Crystal  System  Method  Remark  Geometric thickness (between the outermost planes of atomic centers) [Å]  z of the middle anion minus the mean metal z [Å]  Perpendicular 2D polarization P⊥ (positive from bottom to top) [pC/m]  Step in the planar-averaged electrostatic potential, upper vacuum minus lower [V]
an α-In2Se3-type monolayer of In2SeTe2 (Se-In-Te-In-Te from the bottom)  relaxed from a polar start, fourfold metal below and sixfold above  r2SCAN+rVV10  not checked against measurements; rough, as the gap is nearly or fully closed; another form is lower than the polar one  7.21  0.445  -7.21  -0.814